First-principles data

underdense amorphous InGaZnO4 of density 5.53 g/cm³, O atom (bonded to 3 In and 1 Zn; 3.26 Å from the defect) at an O vacancy (charge 0; the missing O was bonded to 2 Ga and 3 Zn; nearest metals Zn at 1.7 Å, Ga at 1.7 Å, Ga at 2.3 Å, Zn at 2.4 Å and Zn at 2.5 Å) by HSE06 on r2SCAN geometries (remark: such values missed their lab check; a learned potential made the glass; the sign means little, as η is near 1) → ¹⁷O quadrupolar coupling constant C_Q 1.06 MHz